DFT (r2SCAN) run on CuCr₂Te₄ (I4₁/amd), iron substitutional on copper, 1/4 substitution (remark: doubtful) finished: density of states within about 0.4 eV of the Fermi level = 0.298 states/eV per atom, spin polarisation near the Fermi level = 17.40 %, net spin moment of the cell = 26.04 μB
DFT (r2SCAN) run on Mg₆YSc₃Co₄ (Cm) finished: volume = 20 Å³/atom
DFT (LDA) run on Zn₃Al₂Sn₃N₈ (Pm), germanium substitutional on tin (site 1 of 3), 1/6 substitution finished: density of states within about 0.4 eV of the Fermi level = 0.115 states/eV per atom
MGGAC run on Ni₆BSn₂ (Fm3̄m) finished: density of states within about 0.4 eV of the Fermi level = 0.550 states/eV per atom